DFT results

* clean α-Al2O3(0001) surface, etch step PF3(g) → F (on 1 Al) + PF2 (on 1 Al and 1 O), with the surface's Al-O parted (PF3 breaking its P-F bond), 1.37 nm² surface cell: transition-state theory on HSE06-D3(BJ)//r2SCAN+rVV10 (remark: not checked against measurements) log10 of the reaction rate per free site in s⁻¹ from the gas phase at 1 Torr and 250 °C 3.5, log10 of the reaction rate per free site in s⁻¹ from the gas phase at 1 Torr and 600 °C 2.5, log₁₀[k(25 °C)/s⁻¹] for reaction from the adsorbed complex 4.8, log₁₀[k(250 °C)/s⁻¹] for reaction from the adsorbed complex 7.8, log₁₀[k(600 °C)/s⁻¹] for reaction from the adsorbed complex 9.4